Simulation summary

crystal  space group  case  theory  result  experiment
GeNiSb  No. 61  -  r2SCAN+rVV10  bandwidth of hyperbolic dispersion 0.00 eV; C* 1; CIELAB L* 83; a* value -1; CIELAB b* -1; minimum plasma energy over polarizations 1.61 eV  -
AuO<sub>2</sub>Sc  No. 166  -  hybrid DFT (HSE06)  theoretical min. direct gap 2.95 eV  -
CaSn<sub>4</sub>Te<sub>5</sub>  No. 166  temperature: 300  Boltzmann equation in r2SCAN+rVV10  average lattice thermal conductivity at 300 K from the Boltzmann transport equation with r2SCAN 1.08 W m⁻¹ K⁻¹; vdW-corrected r2SCAN phonon thermal conductivity κ<sub>ph</sub> in the direction of poorest heat conduction at 300 K 0.94 W m⁻¹ K⁻¹; κ<sub>lat</sub> anisotropy (most conductive over least conductive direction) at T = 300 K in r2SCAN with a dispersion correction 1.21; mean fractional phonon linewidth ⟨Γ/ω⟩ at T = 300 K from vdW-corrected r²SCAN 4.4 %; wave-like tunneling fraction of the lattice thermal conductivity at 300 K from the Boltzmann transport equation with r2SCAN 32.34 %  -
L12 FePd<sub>3</sub>  -  -  DFT (r2SCAN)  net magnetic moment μ 1.1 Bohr magnetons per atom  saturation moment per atom = 1.09 μB (Cu3Au type, 0 K, ordered state)
ZnBe2Se3  Cc  -  strained cells' stresses (r2SCAN)  longitudinal elastic constant c<sub>l</sub> (input to AMSET) 135 GPa  -
HgMgTe<sub>2</sub>  No. 122  -  r2SCANh, of the electrons alone, at long wavelengths  optical birefringence 0.024; refraction index 2.684  -
calcite-type AlBO<sub>3</sub>  -  -  r2SCAN+rVV10  crystallographic density D<sub>x</sub> 3.63 g/cm^3; E<sub>hull</sub> (compound itself excluded from the hull) -21 meV/atom; atomisation energy per atom 6.71 eV/atom  -
Ce3GeO8  I-42m  -  a photodiode's simulation (drift-diffusion, with HSE06's gap and AMSET on r2SCAN's bands)  photodiode f<sub>3dB</sub> 0.45 GHz; product of 3 dB bandwidth and QE 0.45 GHz; saturation photocurrent per unit area 74.1 A/cm²; quantum efficiency η at λ = 193 nm 100 %  -
Zr4AgIn3  I4/mmm  -  DFT (r2SCAN)  crystallographic density D<sub>x</sub> 7.93 g/cm^3; E<sub>hull</sub> (compound itself excluded from the hull) 24 meV/atom; atomisation energy per atom 4.43 eV/atom; D(E<sub>F</sub>) 0.82 per eV per atom  -
AlInSb<sub>2</sub>  No. 115  -  r2SCAN, harmonic  min ω<sub>opt</sub>(Γ) (r2SCAN, < 0 if imaginary) 55 cm⁻¹; highest Γ-point phonon frequency without LO-TO splitting (r2SCAN) 311 cm⁻¹; r2SCAN frequency of the softest cell-doubling mode (imaginary shown as negative) 37 cm⁻¹; max. imag. phonon freq. (r2SCAN, listed as negative, 0 if none) 0 cm⁻¹; r²SCAN maximum phonon frequency ω<sub>max</sub> 319 cm⁻¹; ⟨ω<sub>ph</sub>⟩ (r2SCAN) 156 cm⁻¹  -
In<sub>5</sub>P<sub>3</sub>S<sub>3</sub>  No. 8  -  DFT (r2SCAN)  bulk modulus B<sub>0</sub> 42 GPa  -
B<sub>3</sub>H<sub>8</sub>Na  No. 59  -  r2SCAN+rVV10  E<sub>form</sub> -0.2 eV/atom  -
Ag<sub>2</sub>GeHgS<sub>3</sub>Se  No. 31  -  DFT (r2SCAN)  E<sub>form</sub> -0.3 eV/atom  -
AgFeO<sub>7</sub>V<sub>2</sub>  No. 2  -  r2SCAN+U with the gap of HSE06, with independent particles  365 nm k value of the film 0.19; refractive index n of the film at 365 nm 2.65  -
Mn3O5(OH)  Cm  -  DFT (r2SCAN)  net magnetic moment μ 0.4 Bohr magnetons per atom  -
orthorhombic YF3  Pnma  -  DFT (r2SCAN)  lattice contribution to the thermal conductivity along a at 300 K (Boltzmann transport, r2SCAN functional) 4.99 W m⁻¹ K⁻¹; lattice contribution to the thermal conductivity along b at 300 K (Boltzmann transport, r2SCAN meta-GGA) 4.96 W m⁻¹ K⁻¹; r2SCAN BTE lattice thermal conductivity along c at 300 K 3.18 W m⁻¹ K⁻¹; phonon MFP at 50% of cumulative κ<sub>L</sub> at 300 K from the Boltzmann transport equation with r2SCAN 11.5 nm; isotropic average of the lattice thermal conductivity tensor at 300 K without isotopic disorder (phonon Boltzmann equation, r2SCAN meta-GGA) 4.38 W m⁻¹ K⁻¹; proportion of heat-carrying phonon scattering due to four-phonon interactions in an r2SCAN BTE calculation at 300 K 6.0 %  -